First-principles data

Calculations on the reaction Si-N + H2O → Si-OH + H-N of one molecule with one Si-N bond in amorphous SiOCN (hydrogen content 11 at.%, cell composition Si₄₀O₄₀N₁₈C₁₀H₁₄) (for one 1.68 Å bond between the attacked Si (bound to 3 O, 1 N) and the leaving N (bound to 1 H, 2 Si, at 118° and 125° to the bond), selected for a low-energy transition state) with PBE0-D3(BJ) on r2SCAN+rVV10 geometries (remark: not checked against measurements; the glass is a bond-switching model) yield an energy of the unreacted molecule adjacent to the bond vs. the isolated molecule and guest-free glass of -0.62 eV.
With rev-vdW-DF2, we obtain for MoO((CH3)3CN) adsorbed on Mo(111) (remark: this method missed its lab check) a ΔEf (vs. Mo(s), CH₄(g), NH₃(g), H₂O(g), H₂(g)) of -0.64 eV.
Calculations on the reaction O-H* + Ru(EtCp)2 → O-Ru(EtCp)* + EtCpH (Ru(EtCp)2 = bis(ethylcyclopentadienyl)ruthenium) at a full inhibitor layer of pivalic acid (bound by tBuCOOH + OH* → C5H9O2* + H2O; 0.7 per nm²) on methylated amorphous SiO2 (a model of SiOCH), with 2.8 Si-CH3 and 1.4 OH per nm² (1.45 nm² cell) with r2SCAN+rVV10 (remark: one patch of a glass that a learned potential made; the slab may have a lower form) yield a QTAIM charge of the reacting O atom at the transition state of -1.44 e, a QTAIM charge of the reacting H atom at the transition state of 0.42 e, a QTAIM charge of the reacting Ru atom at the transition state of 0.81 e and a QTAIM charge of the reacting C atom at the transition state of -0.18 e.
With transition-state theory on HSE06-D3(BJ)//r2SCAN+rVV10, we obtain for the reaction Hf(OtBu)4 → Hf(OtBu)3* + OtBu* (Hf(OtBu)4 = tetrakis(tert-butoxo)hafnium) on hydroxylated monoclinic ZrO₂(1̄11) facet bearing 4.5 bridging OH groups per square nanometer (at a gas pressure of 10 Pa, in a 1.33 nm² simulation cell) (remark: r2SCAN+rVV10 missed its lab check on sticking probabilities; a lower path may exist; crowded by its periodic images; includes a rearrangement of the surface; the saddle may be that of another motion; with estimated vibrations) a base-10 logarithm of the unimolecular rate constant from the adsorbed state in s⁻¹ at 250 °C of 3.2.
Calculations on the gas-phase dissociation RuCpEt(CO)2 → RuCp(CO)2 + C2H5 with r2SCAN-D4//ωB97X-D3(BJ) (remark: not checked against measurements) yield a BDE(0 K) of 2.04 eV.
Calculations on gaseous VO(OiPr)2 (name: diisopropoxooxovanadium) with ωB97M-V//ωB97X-D3(BJ) yield an energy change of the cation on relaxation from the neutral geometry of -0.40 eV and an anion energy change on optimisation from the neutral molecule's geometry of -0.40 eV.
Calculations on the gas-phase reaction SnMe3(OiPr) → SnHMe3 + Me2CO with PBE0-D3(BJ) yield a modulus of the imaginary harmonic frequency of the transition structure of 542 cm^-1, a breaking C-H bond length in the transition state of 1.409 Å, a breaking Sn-O bond length in the transition state of 2.416 Å and an internuclear distance of the partially formed Sn-H bond in the activated complex of 1.899 Å.
Calculations on the reaction CH2C* → CH2* + C* on Si-terminated ZrSi2(021) (axes c < a < b) with optB88-vdW//rev-vdW-DF2 (remark: the same calculation in rev-vdW-DF2 missed its lab check) yield an ETS − EIS, with the adsorbed reactant as initial state of 1.43 eV.
Calculations on a surface Zn atom (bonded to 3 O, and to O of the adsorbate; 1.6 Å below the adsorbate-free surface's top heavy atom) beside intact adsorbed CoCp(CO)2 on bare non-crystalline InGaZnO₄ (surface concentration Γ = 0.86 nm⁻²) with r2SCAN+rVV10 (remark: one small patch, and a learned potential made the glass; a bond of the surface opens) yield a smallest bond length d(Zn–O) of 1.93 Å, a maximum Zn–O bond length of 2.05 Å and a d(Zn–O_ads) of 2.02 Å.
With r2SCAN+rVV10//rev-vdW-DF2, we obtain for the surface reaction SiH₂Cl* → SiHCl* + H* on the Si-terminated MnP-type RhSi(011) surface (axes b < a < c) (remark: the same calculation in rev-vdW-DF2 missed its lab check) an ETS − EIS, with the adsorbed reactant as initial state of 0.44 eV.
With r2SCAN+rVV10, we obtain for the band of the skeletal bend at La bonded to five F and three O (mixed with the antisymmetric La-F stretch of F bonded to three La; skeletal bend at La bonded to six F and two O; the lower in wavenumber of 2 such; one mode per cell) on fluorinated hexagonal La2O3(0001), with 15.0 F per nm² (1.2 nm² cell) (remark: one of several forms of this termination) a weight of the assigned motion in the band of 23 %.
With r²SCAN, we obtain for wurtzite GaN doped with 16.7% Sc on the cation sites ((0001) growth plane, +1% biaxial strain, disorder represented by a single quasi-random Ga₄₀Sc₈N₄₈ supercell) (remark: not checked against measurements) a thickness-extensional coupling factor squared, k_t² of 5.6 %.
With r²SCAN, we obtain for Ir₂LaSi₂ (I4/mmm, no. 139) (DFT-r2SCAN optimised crystal structure) a Fermi velocity averaged over the Fermi surface of 6.50 ×10⁵ m/s.
Calculations on La,Gd-codoped polar orthorhombic (Pca2_1) Hf₀.₅Zr₀.₅O₂ with La on 3.12% and Gd on 3.12% of the cation sites and compensating vacancies on 1.56% of the O sites (zero pressure, one Hf₁₅Zr₁₅LaGdO₆₃ SQS) with GGA-PBEsol yield a ⟨ε^S⟩, static relative permittivity of 24.8, a clamped static relative permittivity along a (long axis) of 21.8, a static dielectric constant along b at fixed strain of 26.4 and a static dielectric constant along the polar c axis at fixed strain of 26.1.
With r2SCAN+rVV10, we obtain for wurtzite AlN with Zn on 8.33% of the cation sites and Ge on 8.33% of the cation sites (stress-free, one quasi-random Al40Zn4Ge4N48 cell) an effective coordination of Al atoms of 3.9, a mean bond length of aluminum atoms of 1.886 Å, an effective coordination of Zn atoms of 4.0, a mean bond length of zinc atoms of 2.017 Å, an effective coordination of Ge atoms of 4.0 and a mean bond length of germanium atoms of 1.877 Å.
Calculations on the reaction BOC(CF3)(CHC(CF3)(O))* → hfac* + B* on Ir(111) (hfac: hexafluoroacetylacetonate) with rev-vdW-DF2 (remark: this method missed its lab check; the barrier may be too low, as DFT didn't follow the whole path; a much lower path may exist) yield an ETS − EIS, with the adsorbed reactant as initial state of 1.66 eV.
With r2SCAN+rVV10//rev-vdW-DF2, we obtain for the surface reaction CH₃O_ads → HCHO_ads + H_ads on NiAl(110), Al/Ni termination (remark: not checked against measurements) a ΔE_rxn (species adsorbed separately) of 0.53 eV.
Calculations on Li and P co-doped wurtzite AlN (4.17% and 4.17% of cation sites, respectively) (zero pressure, one Al₄₄Li₂P₂N₄₈ SQS) with r2SCAN+rVV10 yield a ρ of 3.244 g/cm3, an effective polar phonon frequency perpendicular to c of 660 cm^-1 and an ω_eff,∥ of the polar phonons (∥ c) of 600 cm^-1.
Calculations on a C atom (in C3H9Si; bonded to 3 H and Si, and to Ti of the surface) of reacted SiMe3Cl (split into C3H9Si (on Si and Ti) and Cl (on Ti)) on bare C54-TiSi2(001) (coverage 0.64 per nm²) with r2SCAN ΔSCF on r2SCAN+rVV10 geometries (remark: not checked against measurements; the thin slab distorts; the surface is metastable, as it has a lower form; other products may be lower) yield a ΔBE(C 1s) vs. C bonded to 3 H and Si in Me3SiCl(g) after adding Φ of the adsorbate-free surface of -1.80 eV, an initial-state part of the C 1s shift (relative to C bonded to 3 H and Si in gaseous SiMe3Cl, after adding the adsorbate-free surface's work function) of 0.66 eV and a final-state (screening) part of the C 1s shift (relative to C bonded to 3 H and Si in gaseous SiMe3Cl, after adding the adsorbate-free surface's work function) of -2.46 eV.
With rev-vdW-DF2, we obtain for Rh(CH₂CHCH₂)(CO)₂(ads) → Rh(CO)₂(ads) + CH₂CHCH₂(ads) on Rh(211) (remark: this method missed its lab check; an earlier saddle may be higher) an ETS − EIS, with the adsorbed reactant as initial state of 0.04 eV and a saddle-point energy with respect to the gaseous reactant of -4.26 eV.
Calculations on the polar o-phase of Hf₀.₅Zr₀.₅O₂ (Pca2_1) with Ge substituting 3.12% of the cations and 3.12% of the O sites left vacant without charge compensation (cell and ions relaxed to zero stress, single Zr₁₆Hf₁₅GeO₆₂ SQS cell, single-domain state, 1 along the long axis, 3 along P measured from the fluorite phase) with HSE (remark: not checked against measurements) yield an elastic stiffness C11 of 336 GPa, an elastic stiffness C22 of 375 GPa, an elastic stiffness C33 of 367 GPa, an elastic stiffness C23 of 122 GPa, an elastic stiffness C13 of 98 GPa and an elastic stiffness C12 of 130 GPa.
Calculations on the gas-phase ion-pair process e⁻ + Ru(NH₂)₂ → Ru(NH₂)⁺ + NH₂⁻ + e⁻ with CCSD(T)//ωB97X-D3(BJ) (remark: not checked against measurements; a ground state's spin is unsure) yield a thermochemical reaction threshold ΔE(0 K) of 9.78 eV.
With rev-vdW-DF2//r2SCAN+rVV10, we obtain for the reaction 1/2 N2(g) → N(surface) on N-covered Cu(111) at a coverage of 6.1 N atoms/nm², starting from the clean surface (0.66 nm^2 surface supercell) (remark: r2SCAN+rVV10 missed its lab check; a rebuilt layer, which a real surface needn't reach) an average reaction energy from zero to this coverage of 1.19 eV and an average reaction energy from 4.6 per nm² to this coverage of 1.34 eV.
Calculations on an antiparallel bilayer of HfSe2 in AbC CbA stacking (at -2% biaxial strain, sites lettered from the bottom, anions in capitals) with r2SCAN+rVV10 (remark: not checked against measurements) yield a relative stacking energy (AbC AcB set to zero) of 67.27 meV per unit cell and a d_int (distance between the layers' facing atomic planes) of 3.712 Å.
With r2SCAN+rVV10, we obtain for a C atom (bonded to 2 H and 2 C; one of 2 alike) of intact adsorbed butanal on amorphous Si3N4 with 4.3 NH2 and 4.3 NH per nm² (coverage 0.86 per nm²) (remark: one small patch, and a learned potential made the glass; the surface is metastable, as it has a lower form; at best metastable, as a reacted form is lower) a smallest bond length d(C–H) of 1.09 Å, a maximum C–H bond length of 1.10 Å, a d(C–C) of 1.52 Å and a vertical distance above the highest heavy atom of the adsorbate-free surface of 1.9 Å.
Calculations on randomly distributed C interstitials in Ru (P6₃/mmc, no. 194) (6.2 defects per 100 lattice sites, static lattice, directionally averaged) with LDA + Kubo-Greenwood on PBEsol geometries (remark: not checked against measurements) yield a residual resistivity ρ0 of 22.5 μΩ cm and a residual resistivity per unit defect concentration of 3.6 μΩ cm per % of sites.
Calculations on Sn(NMe2)4 adsorbed on bare anatase TiO2(101) (molecular adsorbate, areal density 0.52 nm⁻²) with ωB97M-V//r2SCAN+rVV10 (remark: not checked against measurements) yield an adsorbate binding energy Eb (more negative = stronger binding) of -2.54 eV.
With ωB97M-V without VV10//ωB97X-D3(BJ), we obtain for gaseous WF5(OiPr) (name: pentafluoro(isopropoxo)tungsten) (remark: not checked against measurements) a rotationally averaged electronic polarisability in the static limit of 13.5 Å^3.
Calculations on N on P's site in zinc-blende AlP (F-43m) (neutral, 1e20 defects/cm³) with r2SCAN + T-matrix and Boltzmann transport (remark: this method missed its lab check) yield an average mass-only phonon-defect scattering rate at 1 THz of 0.013 ns⁻¹, an average mass-only phonon-defect scattering rate at 1.5 THz of 0.067 ns⁻¹, an average mass-only phonon-defect scattering rate at 2 THz of 0.23 ns⁻¹, an average mass-only phonon-defect scattering rate at 3 THz of 1.5 ns⁻¹, an average mass-only phonon-defect scattering rate at 4 THz of 7.0 ns⁻¹ and an average mass-only phonon-defect scattering rate at 6 THz of 19 ns⁻¹.
With HSE, we obtain for a Si atom (bonded to 4 O at 1.61 to 1.64 Å; 3.3 Å from the defect's centre; 3.0 Å into the amorphous SiO2 from the interface) at interstitial H (charge +1; 4.5 Å into the amorphous SiO2 from the interface) in a stack of SiO₂/Si₀.₇₅Ge₀.₂₅(001) stack with the Si₀.₇₅Ge₀.₂₅ coherently strained to silicon (remark: one small model of the interface; the alloy is an ordered stand-in) an IAO atomic charge of silicon in the electronic ground state of 1.84 e.
Calculations on Pt₂W (Immm, no. 71) (r²SCAN geometry, a < b < c setting) with r2SCAN + Boltzmann transport with a constant mean free path (remark: not checked against measurements) yield an orbital MR (B ⊥ I, Bλ = 100 T nm, three-axis average) of 0.61 %, an orbital MR (B ⊥ I, Bλ = 1000 T nm, three-axis average) of 25 %, an orbital Δρ∥/ρ0 averaged over three axes at Bℓ = 100 T·nm of 0.37 % and an orbital Δρ∥/ρ0 averaged over three axes at Bℓ = 1000 T·nm of 13 %.
Calculations on the reaction Si(nPr)(OMe)3 → C6H15O3Si* + H* (by C-H scission, with the H going to the surface's N; Si(nPr)(OMe)3 = trimethoxy(propyl)silane) on clean (100) surface of TiN (simulation cell cross-section 1.16 nm²) with r2SCAN+rVV10 yield a newly formed H-N bond length in the product of 1.03 Å.